Simulation summary

Formula	Space group	System	Theory	Remark	Result	measured
YBS3	C2/m	+2.25% biaxial strain in the (001) plane	DD-RSH-CAM	-	calculated E_g (direct) 2.730 eV	-
Cs2RbKCl3F	No. 6	-	DD-RSH-CAM	-	calculated E_g 8.81 eV	-
ordered Hf0.5Zr0.5MoSi	No. 107	-	GGA-PBEsol	without LO-TO splitting	highest phonon wavenumber at q = 0 (without LO–TO splitting) 361 cm-1	-
KBO2	I-42d	-	SOGGA	-	average high-frequency dielectric constant 3.131; long-wavelength index of refraction (isotropic average) 1.770; optical anisotropy Δn (n_e − n_o) -0.008	KBO2 (hexagonal, R-3c): refractive index 1.526 (at 589 nm, in the basal plane)
Al2Ni3As	No. 166	-	GGA-PBEsol	-	C44 51.21 GPa; Drude plasma energy ħω_p averaged over directions 4.509 eV; ab-plane unscreened plasma frequency 3.815 eV; unscreened plasma frequency along c 5.647 eV; ρ × λ (directional average) 13.38 10⁻¹⁶ Ω m²; resistivity–mean free path product in the basal plane 16.00 10⁻¹⁶ Ω m²	-
Ta2Mo2C3	No. 160	-	HSE	-	calculated E_g 0.00 eV	-
Zr3N2	No. 166	-	vdW-DF-cx	doubtful: the average over energy may be far from the value at the Fermi level itself, and can even change the other way	density of electronic states g(E) within roughly 0.2 eV on either side of the Fermi level 0.522 states/eV per atom	-
PtPbBiO6	No. 149	-	BLYP	without LO-TO splitting	highest phonon wavenumber at q = 0 (without LO–TO splitting) 526 cm-1	-